compound; symmetry; system; theory; V/N [Å³ per atom]
ordered PbS0.2Se0.8; #139; (110) biaxial strain, ε = -1.5%; GFN1-xTB (tight binding); 24.6